LaMo2Ga2C (space group P4/mmm), using the LaMo2Si2C cell parameters by r2SCAN meta-GGA → computed E_gap 0.00 eV
CdPb3Sn2Te6 (space group Pm), at 3 GPa by HSEsol → computed E_gap 0.00 eV
In2Ga2PSb3 (space group Cm), at 3 GPa by B1WC → computed E_gap 0.91 eV
rhombohedral potassium niobium oxide (space group R3m) by r2SCAN meta-GGA → computed E_gap 2.74 eV
CaPd3B (space group P4mm), strained +4.5% in shear between [001] and [110] by HSE06 hybrid DFT → computed E_gap 0.00 eV
Y2SbO2 (space group I4/mmm) by optB88-vdW → computed E_gap 0.00 eV
Ga4AlP4As (space group I-4m2) by DFT-LDA → computed E_gap 1.29 eV
silver cadmium iodide (Ag2CdI4) (space group P-42m) by optB88-vdW → computed E_gap 1.60 eV